Calculated properties

[transition-state theory on rev-vdW-DF2] single Cu adatom on clean tetragonal W₂N(001) (β-Mo₂N structure) (remark: the same calculation in r2SCAN+rVV10 missed its lab check on barriers; the surface is metastable, as it has a lower form): hopping rate per path in the easiest direction at 25 °C = 3.3e-05 s⁻¹, hopping rate per path in the easiest direction at 100 °C = 0.11 s⁻¹, hopping rate per path in the easiest direction at 250 °C = 1200 s⁻¹, hopping rate per path in the easiest direction at 400 °C = 190000 s⁻¹
[r2SCAN+rVV10] Al₂SiO₅ with an amorphous structure, one triplet O2 molecule, deepest energy well in a single cell, centered 2.38 Å from the closest atom of the undisturbed matrix, with a closest contact of 2.54 Å between O and Al (remark: not checked against measurements; a learned potential made the glass; bonds of the glass change; the search can miss sites where the gas takes an electron or reacts; counted from a lower form of the glass): solution energy E_sol (gas-phase reference, negative = bound) = 0.27 eV, vibrational zero-point contribution to the solution energy E_sol = 0.05 eV
[rev-vdW-DF2//r2SCAN+rVV10] a-Si₃N₄ slab terminated by NH₂ (4.3 nm⁻²) and NH (4.3 nm⁻²), tetrakis(dimethylamido)molybdenum adsorbed on a full inhibitor layer of acetylacetone (enol) (bound by Hacac + NH2* → C5H7O2* + NH3; 3.4 per nm²), A = 1.16 nm² per cell (remark: not checked against measurements; one patch of a glass that a learned potential made; the slab has a lower form): adsorption energy for molecular (undissociated) adsorption, negative if favourable = -0.87 eV
[a collision-limit estimate on ωB97M(2)//PBE0-D3(BJ)] gas-phase reaction Sn(triaz)2 → Sn(triaz) + triaz, triaz: 1,3-diisopropyltriazenido (remark: not checked against measurements): log10 of the upper limit to the high-pressure-limit rate constant (s⁻¹) at 200 °C = -11.4, log10 of the upper limit to the high-pressure-limit rate constant (s⁻¹) at 300 °C = -5.6, log10 of the upper limit to the high-pressure-limit rate constant (s⁻¹) at 400 °C = -1.5